Calculated properties

| formula | system | theory | remark | frozen-geometry removal energy E_rem of neutral Si [eV] |
|---|---|---|---|---|
| Si(111), with one CH3 on each top Si atom | recoil ejection of Si from the surface, kick along the outward normal to the Si atom, which has 4 Si-Si bonds to the surface and lies 3.09 Å below the highest atom, 1.15 nm² cell at 0 K | RPBE on r2SCAN geometries | the same calculation in r2SCAN missed its lab check on differences between elements' cohesive energies | 8.33 |